1. α-Al₂O₃, Zr incorporated on the Al sublattice (Zr(Al)), charge -1, spin 1, about C3 symmetry, nucleus: Zr with 6 O at 2.12 to 2.23 Å, part of the defect and with the most spin: PBEsol on HSE06 geometries (remark: not checked against measurements) e²qQ/h (⁹¹Zr) -65.3 MHz
2. gas-phase dissociation Ti(OMe)4(OH2) → Ti(OMe)4 + H2O: B2GP-PLYP-D3(BJ)//ωB97X-D3(BJ) (remark: not checked against measurements) dissociation energy at 0 K 0.33 eV
3. initially bare Mo(110), after adsorbing 4.8 S per nm², reaction S(g) → S(surface), 0.84 nm² cell: RPBE//r2SCAN+rVV10 (remark: r2SCAN+rVV10 missed its lab check) average reaction energy from zero to this coverage -5.64 eV
4. bare Cu(111) versus amorphous HfO2 with 6.7 OH per nm², initial uptake of HfCl4 after the inhibitor pyridine (100 Pa; a full layer wherever it stays), precursor at 10 Pa: transition-state theory on optB88-vdW//r2SCAN+rVV10 (no better than guessing on published processes) (remark: r2SCAN+rVV10 missed its lab check on sticking probabilities; first steps on ideal surfaces, not a film's selectivity; one patch of a glass that a learned potential made; the limits are for a further step that takes 1 s or no time; this approach missed its lab check on selectivity; uptake on Cu(111) is rough; uptake on HfO2 may be too high) lower bound on log10 of the ratio of uptake rates, Cu(111) to HfO₂, at 150 °C -8.1, lower bound on log10 of the ratio of uptake rates, Cu(111) to HfO₂, at 250 °C -9.6, lower bound on log10 of the ratio of uptake rates, Cu(111) to HfO₂, at 350 °C -10.6, upper limit of log10 of the uptake rate on Cu(111) over that on HfO₂ at 150 °C 0.0, upper limit of log10 of the uptake rate on Cu(111) over that on HfO₂ at 250 °C 0.0, upper limit of log10 of the uptake rate on Cu(111) over that on HfO₂ at 350 °C 0.0
5. cubic Au [Fm3̄m, cubic], C interstitial at the (111) ISF: r2SCAN (VASP) Bader charge on C at the most stable fault site -0.5 e, d_min(C–Au) at the minimum-energy site in the fault 2.192 Å, Bader charge of C far from the fault -0.3 e, shortest C–Au bond length far from the fault 2.032 Å, ΔV_rel at a site remote from the fault plane 13.8 Å³
6. cubic Y₂O₃ [Ia3̄, cubic], Mg incorporated on the Y sublattice (Mg(Y)), substitutional on Wyckoff letter d (multiplicity 24), surrounded by 6 oxygen atoms averaging 2.28 Å away: r²SCAN net atomic charge of Mg from Bader analysis, defect charge state +1 1.76 e, net atomic charge of Mg from Bader analysis, defect charge state -1 1.77 e
7. monoclinic HfO₂(1̄11) hydroxylated to 2.3 bridged and 2.3 terminal OH groups/nm², Si atom (bonded to H and 3 C) of intact adsorbed SiHMe3, 0.76 nm⁻² coverage: PBEsol ΔSCF on r2SCAN+rVV10 geometries (remark: not checked against measurements) core-level Si 2p3/2 binding-energy shift (relative to Si bonded to H and 3 C in gaseous SiHMe3) -0.27 eV
8. orthorhombic LaTe₂ [Pma2, orthorhombic], r2SCAN-optimized geometry with lattice parameters b < a < c: r2SCAN with spin–orbit coupling + Boltzmann transport with a constant mean free path (remark: the same calculation in r2SCAN missed its lab check; without dispersion, so weakly bound layers or chains may lie too far apart; its Fermi surface is small, so slight doping could change this greatly; so anisotropic that a polycrystal's value can lie far from the mean) initial slope dρ_H/dB of the ordinary Hall resistivity for B ∥ a at 295 K (negative if electron-like) -807 ×10⁻¹⁰ m³/C, normal Hall coefficient at 295 K (low field along b, negative for n-type conduction) -466 ×10⁻¹⁰ m³/C, initial slope dρ_H/dB of the ordinary Hall resistivity at 295 K for B ∥ c (negative if electron-like) 335 ×10⁻¹⁰ m³/C, orientation-averaged normal Hall coefficient at 295 K (low field, negative for n-type conduction) -313 ×10⁻¹⁰ m³/C
9. single Mo adatom on the Ta_0.75Ir_0.25 top layer of Ta(110): RPBE (remark: the same calculation in r2SCAN+rVV10 missed its lab check on metal adatoms; the added element's arrangement is assumed) energy of adsorption from the free atom (negative for stable adsorption) -4.685 eV
10. Ni, vanadium at a substitutional site: RPBE (remark: this method missed its lab check) change in defect formation energy at -1.5% volumetric strain under hydrostatic deformation 21 meV, change in defect formation energy at +1.5% volumetric strain under hydrostatic deformation -20 meV, strain-induced change in formation energy, (111) biaxial strain of -2% 40 meV, strain-induced change in formation energy, (111) biaxial strain of +2% -36 meV, change in defect formation energy at -1% strain under uniaxial stress along [100] 3 meV, change in defect formation energy at +1% strain under uniaxial stress along [100] -4 meV
11. amorphous SiO₂ surface bearing 4.1 OH groups per nm², reaction [C2H2N3]* + HfCp(NMe2)3 → NMe2* + [C2H2N3]Hf(C5H5)(NMe2)2 (HfCp(NMe2)3 = (cyclopentadienyl)tris(dimethylamido)hafnium) at a full inhibitor layer of 1,2,4-triazole (bound by triazole + OH* → C2H2N3* + H2O; 3.4 per nm²), supercell area 1.45 nm², p_gas = 10 Pa: transition-state theory on r2SCAN+rVV10 (remark: not checked against measurements; a higher saddle may lie on the way; an unconfirmed saddle; one patch of a glass that a learned potential made; the by-product is still bonded; the slab has a lower form; with estimated vibrations) decadic logarithm of the reverse reaction rate constant, k in s⁻¹, at 250 °C 7.6
12. ferroelectric orthorhombic (Pca2_1) HfO₂ with 1.56% uncompensated oxygen vacancies (per O site), clamping: polar-phase (111) plane at +2% biaxial strain, orientation: lowest in energy for this phase, cell: Hf₃₂O₆₃: r²SCAN (remark: not checked against measurements) short lattice constant of the pseudocubic cell 5.073 Å, intermediate edge length of the pseudocubic cell 5.084 Å, longest pseudocubic lattice parameter 5.292 Å
13. a regular Zn-O bond near the interface of amorphous Al2O3 on amorphous InGaZn4O7, 0.1 Å into the amorphous InGaZn4O7 from interface 2, total charge 0, reaction: Zn-O + H2O → Zn-OH + H-O: HISS (remark: one path at one site in one model; the bonds that change differ from those named; an end point may not be fully relaxed; more than one step, with one saddle converged; not checked against measurements) ETS − E(site⁰) − E(H₂O, gas) 1.38 eV
14. InGaZnO₄ in the amorphous phase, In atom (bonded to 6 O; 3.41 Å from the defect) at interstitial H (charge -1; as a hydroxyl; nearest metals Zn at 2.6 Å, Zn at 2.7 Å, In at 2.7 Å, Ga at 3.1 Å and Ga at 3.3 Å): LAK on r2SCAN geometries (remark: such values missed their lab check, which had only other elements; a learned potential made the glass; metals trap two of the electrons, and in HSE06 such forms are almost never as stable as charge +1; includes a lasting rearrangement of the glass) ¹¹⁵In quadrupolar coupling constant C_Q -136 MHz
15. cubic AlRu [Pm3̄m, cubic], stretched along [100] with all other stress components relaxed to a constant 2 GPa hydrostatic tension, stress and strain in excess of their hydrostatic values: r²SCAN minimum eigenvalue of the acoustic tensor at 15% tensile strain 52.9 GPa
16. bare Cu(111) vs. monoclinic ZrO₂(1̄11) hydroxylated to 4.5 nm⁻² bridging OH, initial uptake of methoxo(methyl)bis(methylcyclopentadienyl)hafnium with no inhibitor, under 10 Pa of precursor: transition-state theory on optB88-vdW//r2SCAN+rVV10 (no better than guessing on published processes) (remark: r2SCAN+rVV10 missed its lab check on sticking probabilities; first steps on ideal surfaces, not a film's selectivity; the limits are for a further step that takes 1 s or no time; this approach missed its lab check on selectivity; uptake on Cu(111) may be too high) lower bound on log10 of the ratio of uptake rates, Cu(111) to ZrO₂, at 150 °C -10.3, lower bound on log10 of the ratio of uptake rates, Cu(111) to ZrO₂, at 250 °C -9.7, lower bound on log10 of the ratio of uptake rates, Cu(111) to ZrO₂, at 350 °C -8.8, upper limit of log10 of the uptake rate on Cu(111) over that on ZrO₂ at 150 °C -2.1, upper limit of log10 of the uptake rate on Cu(111) over that on ZrO₂ at 250 °C -3.0, upper limit of log10 of the uptake rate on Cu(111) over that on ZrO₂ at 350 °C -3.3
17. interstitial N at the coincidence interface of Al₃Sc(111) with O-terminated α-quartz SiO₂(0001), one solute per 0.87 nm² of interface, lattice-matched at 3:4 surface cells with a 30° twist, mismatch strain of 1.7% and 1.7% taken up by SiO₂: r²SCAN (remark: this method missed its lab check; an idealized interface, with no sites tried inside the SiO2; the partner has distorted; a lower structure may exist; the conductor would break within itself first; the fracture surfaces are metastable; the bare oxygen-rich face may have a lower form) solute-induced change in the work of separation per solute atom in the Rice-Wang model, solute on the Al₃Sc side after fracture (negative = embrittling) 0.71 eV, change in Griffith work of interfacial separation due to the solute, per unit area, solute on the Al₃Sc free surface after cleavage 0.13 J/m^2
18. wurtzite-type GaN with gadolinium substituted on 33.3% of the cation sites, stress-free, Ga₃₂Gd₁₆N₄₈ SQS supercell, one configuration: LDA (remark: not checked against measurements) cell length a 3.373 Å, lattice constant c 5.298 Å
19. substitutional As at the Mo site 2.4 Å below the Si-terminated (101̄1) surface of hexagonal MoSi₂: RPBE on rescaled rev-vdW-DF2 geometries (remark: the same calculation in rev-vdW-DF2 missed its lab check on pure metals; metastable, as a structure with a displaced host atom lies over 1 eV lower) substitution energy of As for Mo (As referenced to gas-phase AsH₃ minus 3/2 H₂, Mo to solid Mo) 3.59 eV, E_segr from a like site at 4.6 Å depth to this site (negative if exothermic) -0.78 eV
20. amorphous InGaZnO_x (In/Ga/Zn molar ratio 1/2/1), Zn atom (neighbours O at 1.94, 1.94 and 1.96 Å; H at 1.74 Å; nearest metal Zn at 3.14 Å; 1.74 Å from the defect) at an O vacancy holding one H (charge +1; as H on metal; the missing O was bonded to 1 In, 2 Ga and 1 Zn; nearest metals Zn at 1.9 Å, In at 2.0 Å, Ga at 2.4 Å, Ga at 2.9 Å and Ga at 3.2 Å): r²SCAN (remark: not checked against measurements; a learned potential made the glass; includes a lasting rearrangement of the glass; without the cell's charged background, about 0.2 eV higher per unit of positive charge; with the core hole its sign may differ) initial-state Zn 1s core-level binding energy shift relative to the Zn average in the defect-free film 0.04 eV, initial-state chemical shift of the Zn 1s XPS binding energy from the same atom's defect-free value 0.47 eV
21. beta-Ga₂O₃ [C2/m, monoclinic], F incorporated on the O sublattice paired with a H interstitial (F(O)–Hᵢ), charge 0, at a 3-fold site of O, C1 symmetry, local vibrational mode: the 3rd highest of 3, a bend or wag of H across its bonds to Ga and Ga: PBEsol at r2SCAN's lattice harmonic frequency 968 cm-1
22. P_Si in NiSi(111) (Ni/Si-terminated, site depth 0.3 Å), cell edges b₀ < a₀ < c₀: r2SCAN+rVV10 on rescaled rev-vdW-DF2 geometries (remark: the same calculation in rev-vdW-DF2 missed its lab check on pure metals) substitution energy of P for Si (P referenced to gas-phase PH₃ minus 3/2 H₂, Si to solid Si) -0.51 eV, E_segr from a like site at 4.9 Å depth to this site (negative if exothermic) -0.47 eV
23. Co(0001) slab with a CH adsorbate layer, lateral cell area: 0.85 nm²: RPBE//rev-vdW-DF2 (remark: not checked against measurements; the program warned about an electronic state) mean energy of formation per adsorbate from CH₄(g) and H₂(g) at 9.4 per nm² 1.49 eV, mean energy of formation per adsorbate from CH₄(g) and H₂(g) at 11.8 per nm² 1.62 eV
24. hexagonal SiC [P6₃mc, hexagonal], S substituting for Si at the (0001) triple Shockley-type stacking fault, (5,3) in Zhdanov notation,, 4H structure, Zhdanov indices listed towards the silicon face, 0 charge state, its cubic site in the unfaulted crystal taken as zero: PBEsol on rescaled r2SCAN geometries (VASP) (remark: not checked against measurements; a lower structure may be missing) relative energy of the site in a cubic-stacked layer 0.9 Å from the fault centre towards the anion-terminated face -0.151 eV, E_site at d = 1.6 Å from the fault center (cation-face side, hexagonal layer) 0.003 eV